DFT results

- BiSrO3, (11-20)-oriented slab, ~12 Å thick, indexed on the ordered crystal's axes, outermost O replaced by Se: HSE06 calculated energy band gap 1.57 eV
- AlNa2F5 [C2/m]: r²SCAN atomic volume 12.0 Å³/atom
- Sc5Si2Te [Fmmm], I incorporated on the Te sublattice, site fraction 1/4: r²SCAN near-Fermi-level density of states (DOS, window half-width ≈ 0.4 eV) 1.132 states/eV per atom
- Ru4Ca3Ge4 [I-43m], Ga incorporated on the Ge sublattice, site fraction 1/12: LDA (remark: doubtful: it includes the strain energy of another functional's geometry) substitution energy 0.56 eV
- RhIr3La2Si4 [C222], As incorporated on the Si sublattice (next to 4 Ir and 1 Si), site fraction 1/12: GGA-PBEsol substitution energy 0.75 eV
- Ir2Ti2Y(100) surface [I4/mmm], t_film = 8.4 Å: r²SCAN near-Fermi-level density of states (DOS, window half-width ≈ 0.2 eV) 1.214 states/eV per atom
- TaNb2Se6H3 [Cm]: PET-MAD-S 1.6+D3(BJ) (machine-learned potential) isotropic shear modulus μ (Hill approximation) 29.92 GPa, VRH Young's modulus 74.71 GPa, ω_max(Γ) of the simulation cell 1376 cm-1, TaSe2H–NbSe2H mixing energy (R3m endmembers as reference) 0.822 meV per atom, Voigt-Reuss-Hill Poisson ratio ν_VRH 0.249
- RhLaGe2(001) surface [Cmcm], t_film = 8.7 Å: r²SCAN near-Fermi-level density of states (DOS, window half-width ≈ 0.2 eV) 0.607 states/eV per atom